DFT results

amorphous form of InGaZnO4, In atom (bonded to 4 O; to 5 O without the defect; 1.91 Å from the defect) at an O vacancy (charge 0; the missing O was bonded to 2 In and 1 Ga; nearest metals In at 1.9 Å, In at 1.9 Å, Ga at 3.0 Å, In at 3.1 Å and Ga at 3.5 Å)
functional: DFT (r2SCAN)
remark: not checked against measurements; a learned potential made the glass; with the core hole its sign may differ
initial-state In 1s core-level shift (CLS) from the mean In binding energy in the defect-free film: 0.01 eV
initial-state chemical shift of the In 1s XPS binding energy from the same atom's defect-free value: 0.14 eV